Computed values

orthorhombic MnSiN₂ in Pna2₁
functional: DFT (LDA)
hole mass (harmonic mean over directions): 1.280 m_e
largest spin moment on one atom: 4.278 μB

PdPtAsI, sheet, +2% biaxial strain in its plane
functional: DFT-PBEsol
density of states within about 0.2 eV of the Fermi level: 0.375 states/eV per atom
energy relative to the unstrained cell: 9.653 meV/atom
mean in-plane stress, positive in tension: 2.350 N/m